[BEEF-vdW] Mg2ScN (space group R-3m): wavenumber of the lowest-lying optical phonon at the Brillouin zone centre (negative if imaginary) = 63.40 cm-1
[GGA-PBEsol] Ag2CuSn2 (space group I4/mmm): wavenumber of the lowest-lying optical phonon at the Brillouin zone centre (negative if imaginary) = 32.07 cm-1
[GGA-PBEsol] Ba2CoAu (space group R3m): density of electronic states g(E) within roughly 0.2 eV on either side of the Fermi level = 1.146 states/eV per atom, electron spin polarization in an energy window around E_F = -30.22 %, maximum local spin moment = 0.921 μB
[GGA-PBEsol] Fe7Cr6 (space group R-3m) (remark: doubtful): mass per unit volume = 8.357 g/cc, avg. NN distance r_NN = 2.294 angstrom, cell parameter a = 4.495 angstrom, unit-cell parameter c = 23.95 angstrom, Cr-site bond distance averaged over the first neighbor shell = 2.632 angstrom
[r²SCAN] CdC2N2S2 (space group C2/c) (remark: doubtful): hole conductivity effective mass (directional harmonic mean) = 1.461 m₀
[SevenNet-l3i5 (machine-learned potential)] Hg4ZnSe4Te (space group Imm2): formation energy from the elements = -0.3 eV/atom
[MACE-MPA-0 (machine-learned potential)] Au2AsBi (space group I-42d): formation energy from the elements = 0.1 eV/atom
[r2SCAN+rVV10] W3ReS7Te (space group P3m1): density of electronic states g(E) within roughly 0.4 eV on either side of the Fermi level = 0.290 states/eV per atom
[vdW-DF] BaFeS2O8 (space group P-3m1): total magnetic moment per atom = 0.3 Bohr magnetons per atom
[HSE] CuNiO2 (space group C2/m), spins parallel (remark: doubtful): calculated bandgap energy = 1.8 eV [observed: CuNiO2 (phase not stated): band gap = 2.4 eV (sol-gel film, grain size 115 nm)]
[HSE] Mg2PN3 (space group Cmce): calculated minimum direct band gap = 4.600 eV
[r²SCAN] Cr4IrRhSi2 (space group P-4m2) (remark: doubtful): total magnetic moment per atom = 0.3 Bohr magnetons per atom
[r2SCAN+rVV10] MoSn2S2Se4 (space group P3m1), under 6 GPa: density of electronic states g(E) within roughly 0.2 eV on either side of the Fermi level = 0.146 states/eV per atom
[r²SCAN] Pr2ZnSi (space group P4/mmm) (remark: doubtful): density of electronic states g(E) within roughly 0.2 eV on either side of the Fermi level = 1.071 states/eV per atom
[HSE] Sn2Te3 (space group P1): calculated minimum direct band gap = 0.994 eV
[GGA-PBEsol] B19 MoPt, biaxially strained by +3% in the (001) plane, cell otherwise fixed: density of electronic states g(E) within roughly 0.2 eV on either side of the Fermi level = 0.842 states/eV per atom, mean Fermi velocity ⟨v_F⟩ = 3.335 10⁵ m/s, ΔE vs. the undeformed cell = 56.41 meV per atom, average in-plane stress (σ_xx + σ_yy)/2 (tensile > 0) = 18.53 GPa